Computed values

Calculations on GeSi3C3Sn in Cm, No. 8 (+1% biaxial strain in the (100) plane) with LAK yield a density of states N(E) averaged over approximately E_F ± 0.2 eV of 0.040 states/eV per atom.